Computed values

With DFT-r2SCAN, we obtain for V_O defect in a stack of a-SiO2 sandwiched between TaN(001) electrodes, with added O at an areal density of 4.0 nm⁻² (within the amorphous SiO2 layer, d = 3.9 Å from the electrode's outermost plane, interface 2, 2 Si neighbours, 8.0×10¹³ cm^-2) (remark: one site in one model; in the electrode's N vacancy, the O ends in a void beside the site; not checked against measurements) a ΔE(O at this site → O interstitial inside the metal electrode), negative if downhill of 3.15 eV and an energy to transfer this site's O onto an already vacant N site of the electrode (negative if energetically favourable) of 3.05 eV.

With PBEsol at r2SCAN's lattice, we obtain for a P–H defect pair (P(Si)–H(i)) in beta-Si3N4 (P63/m) (defect charge 0, Cs point symmetry) a H–N bond length at the defect of 1.019 Å and a H···N distance from the defect H atom to the nearest acceptor it points toward of 2.219 Å.

With transition-state theory on HSE06-D3(BJ)//r2SCAN+rVV10, we obtain for the reaction H* + H* → H2(g) (recombinative desorption) at two neighbouring top atoms (Ga-H and Ga-H) on H-covered GaN(0001), with one Al atom in the nearest like top site that isn't bonded to the site (H coverage of 3/4 monolayer, surface supercell of 1.05 nm²) (remark: r2SCAN+rVV10 missed its lab check on barriers) a log k (base 10, s⁻¹), 700 °C of 0.8, a log k (base 10, s⁻¹), 900 °C of 3.2 and a log k (base 10, s⁻¹), 1100 °C of 4.9.

With r2SCAN+rVV10, we obtain for one Ar atom in organosilicate glass (SiCOH) with CH2 as a quarter of its bridges (modelled as Si32C16O48H32) (at one cell's bottleneck, in a ring of 10 Si, 3 C and 7 O atoms, centred 1.68 Å from the nearest atom of the undisturbed glass, closest contact Ar to H 2.31 Å) (remark: the glass is a bond-switching model) a length of the jump through the saddle point of 6.8 Å, a maximum net displacement of a glass atom in the jump over the barrier of 0.3 Å, a diffusion barrier of that individual hop from its less stable site, with coarser settings of 0.89 eV and a single-hop migration barrier from the deeper site (coarser settings) of 1.37 eV.

With r2SCAN+rVV10, we obtain for the reaction Hf-N + NH3 → Hf-NH2 + H-N of one molecule with one Hf-N bond in amorphous Hf2Si2O5N2 (at the bond with the lowest transition state found) (remark: barely checked against measurements; a learned potential made the glass; probably about 0.2 eV too low, to judge by coupled cluster on molecules; the search is unsure in glasses with a metal; the attacked bond doesn't fully break; a higher saddle may lie on the way; includes the molecule's move from another atom, where it may react more easily) an E_act with respect to the molecule's most favorable state next to the bond of 1.17 eV.

With DFT-r2SCAN, we obtain for an O atom (bonded to 1 In and 2 Ga; 3.45 Å from the defect) at an O vacancy holding one H (charge +1; as H on metal; the missing O was bonded to 2 Ga and 1 Zn; nearest metals Ga at 1.8 Å, Zn at 2.0 Å, Ga at 2.7 Å, Zn at 3.1 Å and Zn at 3.6 Å) in low-density amorphous InGaZnO4 (5.24 g/cm³) (remark: not checked against measurements; a learned potential made the glass; without the cell's charged background, about 0.2 eV higher per unit of positive charge; with the core hole its sign may differ) an O 1s BE shift (initial state only) vs. mean O BE of the defect-free film of 0.55 eV and an initial-state ΔBE(O 1s) vs. the same atom without the defect of 0.07 eV.

Calculations on an N dangling bond (backed by two Si) near the interface of nitrided SiO2 on Si0.75Ge0.25(110) strained to Si (0.3 Å into the amorphous SiO2 from interface 2, total charge +1, reaction: N-H + H in a bond of the channel → bare N + H2) with DFT-r2SCAN (remark: one path at one site in one model; not checked against measurements) yield a ΔE = E_final − E_initial of 0.44 eV.

With PBEsol on HSE06 geometries, we obtain for a missing O atom (V(O)) in monoclinic HfO2 (P21/c) (charge +1, spin 1/2, on the O site with 3 Hf at a mean 2.08 Å, about C1 symmetry, nucleus: O with 4 Hf at 2.11 to 2.31 Å, 4.41 Å from the atom with the most spin) an isotropic hyperfine interaction with the oxygen-17 nucleus of -11.2 MHz, a ¹⁷O dipolar hyperfine coupling T (A∥ = a_iso + 2T) of -3.92 MHz, a ¹⁷O quadrupolar coupling constant CQ of -0.72 MHz and a spin density integrated over the atom's Voronoi cell of 0.064 electrons.

Calculations on the reaction Hf(NMe2)4 → C8H23HfN4* + H* (by C-H scission; Hf(NMe2)4 = tetrakis(dimethylamido)hafnium) at a full inhibitor layer of chlorotrimethylsilane (bound by SiMe3Cl → SiC3H9* + Cl*; 2.0 per nm²) on bare W(110) slab (1.48 nm² of surface per supercell) with r2SCAN+rVV10 (remark: the inhibitors move aside, over an unknown barrier) yield an atoms-in-molecules (AIM) charge of the reacting W atom at the transition state of 0.15 e, an atoms-in-molecules (AIM) charge of the reacting C atom at the transition state of 0.47 e and an atoms-in-molecules (AIM) charge of the reacting H atom at the transition state of -0.34 e.

Calculations on scission of HN(CH3)2* into N(CH3)2* and H* on γ-TiAl(110) terminated by Al with harmonic transition-state theory on optB88-vdW//rev-vdW-DF2 (remark: the same calculation in rev-vdW-DF2 missed its lab check on barriers) yield a log10(k1/s⁻¹), forward step, T = 200 °C of 4.2, a log10(k1/s⁻¹), forward step, T = 300 °C of 5.8, a log10(k1/s⁻¹), forward step, T = 400 °C of 7.0, a log10 of the reverse rate constant in s⁻¹ at 300 °C, per site at unit coverages of 1.5 and a log10 of the fraction of gas-phase collisions with the surface that lead to reaction at 300 °C of -1.4.

With ωB97M-V//ωB97X-D3(BJ), we obtain for gaseous Mn(iPr-amd) (name: (N,N'-diisopropylacetamidinato)manganese) a Mn 4s character of the excess-electron orbital in the relaxed anion of 68 %, a Mn 3d character of the excess-electron orbital in the relaxed anion of 7 %, a proportion of the added electron's orbital lying outside the occupied shells of the free atoms at the optimized anion geometry of 17 % and an rms radius of the added electron's orbital at the anion equilibrium geometry of 2.6 Å.

Calculations on the (111) surface of TiSi2 (Fddd) (outer planes as cut: Ti/Si/Si/Si at depths of 0.0/0.3/1.3/1.5 Å, axes: 4.8 × 8.3 × 8.5 Å) with RPBE//rev-vdW-DF2 (remark: not checked against measurements) yield an E_vac − EF of 3.22 eV. In experiments on TiSi2 (Fddd), the work function is 3.95 eV.

Calculations on the gas-phase reaction BH2OCH(CH2N(CH3)2)(CH3) → CH3N(CH3)CH2CHCH2 + BH2OH with ωB97M(2)//PBE0-D3(BJ) (remark: not checked against measurements) yield a ΔH_rxn at 298 K of 117.5 kJ mol⁻¹.

With ωB97M-V with measured sublimation enthalpies, we obtain for the reaction MoH2(EtCp)2(g) + 9 CH3OH(g) → Mo(s) + 9 CO(g) + 14 CH4(g) (remark: this method missed its lab check) a ΔrH(298 K) of -4.03 eV.

With ωB97X-D3(BJ), we obtain for an intermediate minimum on the potential energy surface for the gas-phase ligand exchange TaBr5 + Al(CH3)2Cl → TaBr4Cl + Al(CH3)2Br (in the singlet state, with the new bonds and those yet to be cleaved) a d(Ta–Br) for the bond broken by the reaction of 2.68 Å, a MBO of the Ta–Br bond that breaks in the reaction of 0.62, a d(Al–Cl) for the bond broken by the reaction of 2.30 Å, a MBO of the Al–Cl bond that breaks in the reaction of 0.59, a tantalum–chlorine distance for the bond that the reaction forms of 2.54 Å and a Mayer bond order of the new Ta–Cl bond made by the reaction of 0.60.

With B2GP-PLYP-D3(BJ)//ωB97X-D3(BJ), we obtain for dissociative electron ionisation of an isolated SiHFI2 molecule giving neutral SiHI2, F⁺ and 2 outgoing electrons (remark: not checked against measurements) a thermodynamic energy threshold E_thr at 0 K of 23.60 eV.

Calculations on the Br–Br pair (neutral atoms, isolated) (lowest-energy spin-unrestricted solution found) with scalar-relativistic r2SCAN yield a N↑ − N↓ at 0.8 Å separation of 0.00, a N↑ − N↓ at 0.9 Å separation of 0.00, a N↑ − N↓ at 1 Å separation of 0.00, a N↑ − N↓ at 1.1 Å separation of 0.00, a N↑ − N↓ at 1.2 Å separation of 0.00 and a N↑ − N↓ at 1.3 Å separation of 0.00.

Calculations on one H2O molecule in Ta2O5 with an amorphous structure (site of lowest insertion energy in one supercell, nearest atom of the unperturbed glass 1.84 Å from its center, tightest contact H–O 1.55 Å, thermal motion neglected) with r2SCAN+rVV10 (remark: a learned potential made the glass; bonds of the glass change; for the intact gas, which may also react with the glass) yield a guest harm. vib. freq. (7th highest, glass fixed) of 410 1/cm, a guest harm. vib. freq. (8th highest, glass fixed) of 360 1/cm and a guest harm. vib. freq. (9th highest, glass fixed) of 220 1/cm.

Calculations on an O atom (neighbours Ga at 1.83 Å (which has 3 O), Ga at 2.01 Å (5 O), Ga at 2.01 Å (5 O); 2.84 Å from the defect) at an O vacancy (charge +1; the missing O was bonded to 1 Ga and 2 Zn; nearest metals Ga at 1.6 Å, Zn at 1.8 Å, Zn at 2.3 Å, Ga at 3.1 Å and Ga at 3.5 Å) in Ga-Zn-O in the amorphous phase (Ga:Zn at. ratio 1:1) with DFT-r2SCAN (remark: not checked against measurements; a learned potential made the glass; this form is never the stable one in HSE06) yield an A_iso(¹⁷O) of -24.6 MHz, a ¹⁷O hyperfine principal value (smallest in magnitude) of -14.6 MHz, an intermediate-magnitude principal component of the oxygen-17 hyperfine interaction of -15.0 MHz and an oxygen-17 principal hyperfine parameter A of largest magnitude of -44.1 MHz.

Calculations on a Pt interstitial (Pt(i)) in alpha-GaN (net spin moment: 0 μB for charge +4, 1 μB for charge +3) with HISS (remark: one charge is never the lowest (negative U); this method missed its lab check) yield a (4+/3+) thermodynamic transition level above the valence band edge of 0.49 eV and a (4+/3+) thermodynamic transition level below the conduction band edge of 3.57 eV.

With LAK on r2SCAN geometries, we obtain for an H atom (of a hydroxyl; nearest O at 0.980 and 2.06 Å; its O has In at 2.16 Å (which has 5 O), In at 2.22 Å (6 O)) at interstitial H (charge +1; as a hydroxyl; nearest metals Zn at 2.5 Å, In at 2.6 Å, In at 2.7 Å, In at 2.9 Å and In at 3.2 Å) in amorphous In-Ga-Zn-O (In:Ga:Zn = 2:1:1) (remark: such values missed their lab check, which had only other elements; a learned potential made the glass) a C_Q(²H) of 0.255 MHz and a quadrupolar asymmetry of 0.03.

Calculations on the Ir–Ir pair (neutral atoms, isolated) (zero of energy at infinitely separated atoms, lowest electronic state obtained) with scalar-relativistic LDA (remark: not checked against measurements) yield an interaction energy at a separation of 1 Å of 303.3 eV.

Calculations on solid Si2H6O (SMILES [SiH3]O[SiH3]) (molecular lattice, space group P212121, primitive-cell Z = 4) with rev-vdW-DF2 (remark: this method missed its lab check on differences between like compounds; this functional's sublimation energies depend on the pseudopotentials) yield an E_sub (no ZPE or thermal corrections) of 46.6 kJ mol⁻¹, a molar enthalpy of sublimation at T = 298 K of 40.7 kJ mol⁻¹, an energy required to separate the crystal into isolated molecules frozen at their crystal geometry of 47.9 kJ mol⁻¹ and an intramolecular energy change on going from the crystal conformation to the relaxed gas-phase conformation of -1.3 kJ mol⁻¹.

Calculations on gaseous Si(tBu)Cl2 (name: (tert-butyl)dichlorosilicon) with r2SCAN-D4//ωB97X-D3(BJ) (remark: not checked against measurements) yield an IP_vert of 8.05 eV, an adiabatic ionization energy (AIE) of 7.09 eV, a VEA of 1.17 eV and a vertical detachment energy of the anion of 2.69 eV.